DFT results

According to PBE+D3(BJ), MoVSSeTe$_{2}$ [P3m1] (pressure: 1.5 GPa) has a net magnetic moment of 0.1 μB per atom.

According to r²SCAN, cubic ScN has a computed band gap of 0.3 eV. When ScN (Fm-3m) is measured, the band gap is 0.9 eV.

At the optB88-vdW level, ReMo$_{2}$WSe$_{8}$ [Pmm2] shows a volume of 21 Å³ per atom.

According to DFT-LDA, SnGe2O6 [C222] (on the lattice of SnSi2O6) has a computed band gap of 2.9 eV.